DFT results

Formula	Symmetry	System	Method	Remark	Result
CuZnH2	P4/mmm	-	DFT-LDA	-	density of states within about 0.2 eV of the Fermi level 0.237 states/eV per atom; mean Fermi velocity 9.282 10⁵ m/s
SnNiRuSi	Pmn2<sub>1</sub>	+1.6% (100) biaxial strain	DFT-LDA	-	density of states within about 0.2 eV of the Fermi level 0.467 states/eV per atom
L12 Pt3Ga	Pm-3m	-	DFT (PBEsol)	-	density of states within about 0.2 eV of the Fermi level 0.625 states/eV per atom; mean Fermi velocity 3.541 10⁵ m/s; shear modulus (Hill average) 94.49 GPa; Young's modulus (Hill average) 251.8 GPa; elastic constant C11 347.4 GPa; elastic constant C12 201.6 GPa
PbSiAs<sub>2</sub>	R3m	-	DFT (PBE)	-	density of states within about 0.2 eV of the Fermi level 0.512 states/eV per atom
TiS	P63/mmc	-	RPBE	-	density of states within about 0.2 eV of the Fermi level 0.571 states/eV per atom
Ti3MoN2	Imm2	+3% uniaxial strain along [001]	LDA+SOC	-	density of states within about 0.2 eV of the Fermi level 0.711 states/eV per atom
Au3Pb	Pmmn	-	DFT (r2SCAN)	-	density of states within about 0.2 eV of the Fermi level 0.284 states/eV per atom
Cu<sub>3</sub>CTe	Amm2	-	DFT (PBE)	-	density of states within about 0.2 eV of the Fermi level 0.522 states/eV per atom
HgSiCSe	-	nanosheet	PBEsol+SOC	-	density of states within about 0.2 eV of the Fermi level 0.419 states/eV per atom
ZrHfSi4	F222	-	revPBE	-	density of states within about 0.2 eV of the Fermi level 0.318 states/eV per atom
zirconium monosilicide	Cmmm	-	optB88-vdW	-	density of states within about 0.2 eV of the Fermi level 0.449 states/eV per atom; mean Fermi velocity 4.448 10⁵ m/s
VZrSiGe	Pmm2	(001) biaxial strain, ε<sub>∥</sub> = +2.4%, ε<sub>⊥</sub> = 0	vdW-DF-cx	-	density of states within about 0.2 eV of the Fermi level 0.905 states/eV per atom; energy relative to the unstrained cell 20.16 meV/atom; mean in-plane stress, positive in tension 7.527 GPa
CrMo<sub>2</sub>NbN<sub>4</sub>	P2/m	-1.5% (100) biaxial strain	DFT (PBE)	-	density of states within about 0.2 eV of the Fermi level 0.530 states/eV per atom; spin polarisation near the Fermi level -1.69 %; largest spin moment on one atom 0.520 μB; energy relative to the unstrained cell 9.367 meV/atom; mean in-plane stress, positive in tension -9.909 GPa
molybdenum mononitride	I4/mmm	-	PBE+D3(BJ)	-	density of states within about 0.2 eV of the Fermi level 0.477 states/eV per atom; energy relative to the P63mc structure 324.0 meV/atom
Ni<sub>3</sub>Ru<sub>3</sub>Fe<sub>2</sub>	Pmmm	-2.4% [010] uniaxial strain	DFT (r2SCAN)	-	density of states within about 0.2 eV of the Fermi level 0.774 states/eV per atom; spin polarisation near the Fermi level -2.79 %; largest spin moment on one atom 2.883 μB
Al<sub>2</sub>AuInP<sub>4</sub>	Pmm2	-	DFT (r2SCAN)	-	density of states within about 0.2 eV of the Fermi level 0.326 states/eV per atom
Cr<sub>3</sub>TiN<sub>4</sub>	Pm-3m	-	DFT (r2SCAN)	not the ground state	density of states within about 0.2 eV of the Fermi level 0.186 states/eV per atom; spin polarisation near the Fermi level -20.98 %; shear modulus (Hill average) 194.2 GPa; Young's modulus (Hill average) 471.5 GPa; elastic constant C11 586.0 GPa; elastic constant C12 119.2 GPa
ordered Zr<sub>0.5</sub>Ti<sub>0.5</sub>Si	Pmmn	at a pressure of 12 GPa	DFT (PBEsol)	-	density of states within about 0.2 eV of the Fermi level 0.367 states/eV per atom
W<sub>3</sub>GeSi<sub>5</sub>	Cm	-2% (010) biaxial strain	DFT (PBE)	doubtful	density of states within about 0.2 eV of the Fermi level 0.091 states/eV per atom
RuCo<sub>2</sub>PdGe<sub>2</sub>	P-6m2	at a pressure of 10 GPa	DFT (PBE)	doubtful	density of states within about 0.2 eV of the Fermi level 1.080 states/eV per atom; spin polarisation near the Fermi level -39.55 %; largest spin moment on one atom 0.864 μB
ordered Zr<sub>0.5</sub>Hf<sub>0.5</sub>SeTe	-	nanosheet, at the lattice parameters of ZrTiSe<sub>2</sub>Te<sub>2</sub>	DFT-LDA	doubtful	density of states within about 0.2 eV of the Fermi level 0.236 states/eV per atom
δ′-NbN	P63/mmc	+3% uniaxial strain along [0001]	DFT (r2SCAN)	-	density of states within about 0.2 eV of the Fermi level 0.179 states/eV per atom; mean Fermi velocity 3.687 10⁵ m/s; energy relative to the unstrained cell 17.51 meV/atom; uniaxial stress, positive in tension 17.19 GPa
VMnAsP	P3m1	at a pressure of 4.5 GPa	optB86b-vdW	-	density of states within about 0.2 eV of the Fermi level 0.711 states/eV per atom; mean Fermi velocity 2.263 10⁵ m/s; spin polarisation near the Fermi level 6.85 %; largest spin moment on one atom 1.651 μB
Al<sub>2</sub>Co	Cmmm	at a pressure of 10 GPa	DFT (PBE)	-	density of states within about 0.2 eV of the Fermi level 0.387 states/eV per atom
NiPd<sub>2</sub>PtSi<sub>4</sub>	Pm	-2% (001) biaxial strain	DFT (r2SCAN)	-	density of states within about 0.2 eV of the Fermi level 0.282 states/eV per atom
Cu<sub>3</sub>Ni	Cmmm	(100) biaxial strain, ε<sub>∥</sub> = +2.4%, ε<sub>⊥</sub> = 0	DFT (PBEsol)	-	density of states within about 0.2 eV of the Fermi level 0.513 states/eV per atom; mean Fermi velocity 4.911 10⁵ m/s; energy relative to the unstrained cell 14.56 meV/atom; mean in-plane stress, positive in tension 8.719 GPa
Pb<sub>2</sub>LiZr	P4/nmm	at the lattice parameters of ZrCuPb<sub>2</sub>	LAK	-	density of states within about 0.2 eV of the Fermi level 0.462 states/eV per atom
Au4NI	I-4m2	-	DFT (r2SCAN)	-	density of states within about 0.2 eV of the Fermi level 0.136 states/eV per atom
B2 rhodium aluminide	-	-	DFT (PBE)	-	density of states within about 0.2 eV of the Fermi level 0.287 states/eV per atom; mean Fermi velocity 5.495 10⁵ m/s; Drude plasma energy (mean over directions) 4.855 eV; resistivity times mean free path, ρλ (mean over directions) 17.07 10⁻¹⁶ Ω m²
SnCa<sub>2</sub>PI<sub>3</sub>	P4/mmm	-	PBEsol+D3(BJ)	doubtful: the k-mesh, or the interpolation on it, may be too coarse	density of states within about 0.2 eV of the Fermi level 0.061 states/eV per atom
V<sub>2</sub>Ti<sub>2</sub>HfN<sub>5</sub>	R3m	at the lattice parameters of HfTi<sub>2</sub>Nb<sub>2</sub>N<sub>5</sub>	DFT (PBE)	doubtful	density of states within about 0.2 eV of the Fermi level 0.669 states/eV per atom; spin polarisation near the Fermi level 20.27 %; largest spin moment on one atom 0.678 μB
iridium monosilicide	F-43m	at a pressure of 12 GPa	DFT (PBE)	-	density of states within about 0.2 eV of the Fermi level 0.349 states/eV per atom; mean Fermi velocity 8.827 10⁵ m/s